Simulation summary

We ran HSE06 on r2SCAN geometries on a Ga atom (bonded to 4 O; 3.85 Å from the defect) at interstitial H (charge +1; as a hydroxyl; nearest metals Zn at 2.3 Å, Ga at 2.5 Å, Zn at 2.6 Å, Ga at 2.7 Å and Zn at 3.4 Å) in amorphous InGaZnO4 (remark: such values missed their lab check; a learned potential made the glass) and found that its ⁷¹Ga quadrupole coupling C_Q (eQV_zz/h) is -29.0 MHz. We ran a collision-limit estimate on r2SCAN-D4//PBE0-D3(BJ) on the gas-phase reaction LaCl3(thf) → LaCl3 + THF (thf: tetrahydrofuran) (remark: not checked against measurements) and found that its upper-bound log10 k(p→∞) at 200 °C, with k in s⁻¹ is 4.9, its upper-bound log10 k(p→∞) at 300 °C, with k in s⁻¹ is 7.3 and its upper-bound log10 k(p→∞) at 400 °C, with k in s⁻¹ is 8.9.